Computed values

When K2Hg2TeO6 (C2/m, #12) is calculated with r2SCAN shifted to the HSE06 gap, the refractive index at long wavelengths is 1.94, the electronic permittivity is 3.75, the refractive index at 589 nm is 2.02, the birefringence at long wavelengths is 0.176, the birefringence at 589 nm is 0.214 and the onset of direct absorption at 1 per μm is 2.61 eV.
We ran r2SCAN meta-GGA on KAc2IrO6(O2) (P2/m, #10) and found that its nearest neighbours (O–O) is 1.46 Å, its nearest neighbours (Ir–O) is 1.90 Å, its nearest neighbours (Ac–O) is 2.57 Å and its nearest neighbours (K–O) is 2.78 Å.
We ran r2SCAN+rVV10 on C11H10Br2O3 (P21, #4) and found that its formation energy is -0.2 eV per atom.
When BaSmCuTeSe2 (Cmcm) is calculated with r2SCAN+rVV10 shifted to the HSE06 gap, the refractive index at 589 nm (along a) is 2.93, the refractive index at 589 nm (along b) is 2.83 and the refractive index at 589 nm (along c) is 2.96.
We ran r2SCAN meta-GGA on magnesium orthotellurate (R-3, #148) and found that its field gradient Vzz (Mg) is -0.98 ×10²¹ V/m², its field gradient's asymmetry (Mg) is 0.70, its quadrupole coupling size (Mg) is 4.74 MHz and its highest NQR line (Mg) is 1.32 MHz.
We ran r2SCAN meta-GGA on the Ba-Zn-In compound Ba2Zn3In2 (C2/m, #12) (remark: metallic, and in good metals electrons carry most of the heat) and found that its bulk over shear modulus is 2.27, its longitudinal sound speed is 3.17 km/s, its transverse sound speed is 1.67 km/s, its mean sound speed is 1.86 km/s, its Debye temperature is 179 K and its minimum lattice thermal conductivity is 0.38 W/(m K).
We ran r2SCAN meta-GGA on Fr2IrF6 (I4/mmm) and found that its magnetic moment is 0.1 μB per atom.
We ran r2SCAN meta-GGA on the La-Au-Ga compound La4AuGa3 (Pmm2, #25) and found that its reflectance (450 nm) is 54 %, its reflectance (550 nm) is 56 %, its reflectance (633 nm) is 55 % and its reflectance (650 nm) is 55 %.